We ran r²SCAN+U on CaCo2O4 (space group Pnma, #62) and found that its average Bader charge of Ca is 1.55 e, its average Bader charge of Co is 1.48 e and its average Bader charge of O is -1.13 e.